Computed values

With HSE06, we obtain for Ge substituting for Al (site 1 of 3) in TaRh4Al5 (P4/mmm) (1 in 20) a mean density of states in a window of roughly ±0.4 eV centred on EF of 0.255 states/eV per atom. With HSEsol, we obtain for Fe11Si5 (Pm-3m) a mean density of states in a window of roughly ±0.4 eV centred on EF of 0.443 states/eV per atom, a spin polarisation near the Fermi level of -39.34 % and a largest atomic spin magnetic moment of 2.928 μ_B. With LDA, we obtain for C substituting for N (C_N) (site 1 of 2) in ScZr5N6 (C2/m) (1 in every 18 substituted) a mean density of states in a window of roughly ±0.4 eV centred on EF of 0.291 states/eV per atom. Calculations on P substituting for C (P_C) in Mn3ZnC (Pm-3m) (dopant: P, 14.3%) with PBEsol yield a mean density of states in a window of roughly ±0.4 eV centred on EF of 0.892 states/eV per atom, a spin polarisation near the Fermi level of -19.21 %, a total magnetic moment per cell of 37.53 μ_B and a largest atomic spin magnetic moment of 1.711 μ_B. Calculations on Ag substituting for Mn (Ag_Mn) in B2 MnPd (Pm-3m) (dopant: Ag, 25%) with r²SCAN+SOC (remark: not the ground state) yield a mean density of states in a window of roughly ±0.4 eV centred on EF of 0.349 states/eV per atom, a total magnetic moment per cell of 14.21 μ_B, a largest atomic spin magnetic moment of 4.230 μ_B and a maximum absolute local orbital moment of 0.020 μ_B. With r2SCAN, we obtain for a neutral Mo vacancy (V_Mo) in NbMoN2 (Pmma) (32-atom supercell) a mean density of states in a window of roughly ±0.4 eV centred on EF of 0.369 states/eV per atom. Calculations on a neutral Ni vacancy in NiSiP2 (P-4m2) (32-atom cell) with LDA yield a mean density of states in a window of roughly ±0.4 eV centred on EF of 0.413 states/eV per atom. With r²SCAN+SOC, we obtain for Pt7Cu2 (P-31m) a mean density of states in a window of roughly ±0.4 eV centred on EF of 0.975 states/eV per atom. Calculations on Al substituting for Zn in Mg3Pt3Zn2 (P63/mcm) (1 in 8) with PBEsol yield a mean density of states in a window of roughly ±0.4 eV centred on EF of 0.374 states/eV per atom. Calculations on P substituting for O (P_O) in La2O (P4/mmm) (1 in every 8 substituted) with r2SCAN yield a mean density of states in a window of roughly ±0.4 eV centred on EF of 0.850 states/eV per atom. Calculations on Ga substituting for Al (Ga_Al) in Pd3Al (P4/mbm) (1 in every 8 substituted) with HSE06 yield a mean density of states in a window of roughly ±0.4 eV centred on EF of 0.323 states/eV per atom. Calculations on a neutral Sc vacancy (6-fold site) in Sc3BC3 (P4/mmm) (28-atom cell) with HSE06 yield a mean density of states in a window of roughly ±0.4 eV centred on EF of 0.146 states/eV per atom. Calculations on a neutral Ni vacancy (V_Ni) in Pd2NiZn (P4/mmm) (32-atom supercell) with EV93 yield a mean density of states in a window of roughly ±0.4 eV centred on EF of 0.883 states/eV per atom, a spin polarisation near the Fermi level of -46.46 %, a total magnetic moment per cell of 4.65 μ_B and a largest atomic spin magnetic moment of 0.702 μ_B. Calculations on Hf substituting for Sc (Hf_Sc) in Sc2Ru3Ni (R-3m) (1 in every 8 substituted) with HSE06 yield a mean density of states in a window of roughly ±0.4 eV centred on EF of 0.489 states/eV per atom. With PBEsol, we obtain for a neutral Cu vacancy (next to 4 Co, 6 Cu and 2 Pt) in Co2PtCu5 (Cmmm) (32-atom cell) a mean density of states in a window of roughly ±0.4 eV centred on EF of 0.943 states/eV per atom, a spin polarisation near the Fermi level of -65.19 % and a largest atomic spin magnetic moment of 1.694 μ_B. Calculations on Ge substituting for Ga (Ge_Ga) (next to 1 Ga, 5 Hf and 3 Zn) in Hf3ZnGa3 (C2/m) (1 in every 18 substituted) with PBEsol yield a mean density of states in a window of roughly ±0.4 eV centred on EF of 0.487 states/eV per atom.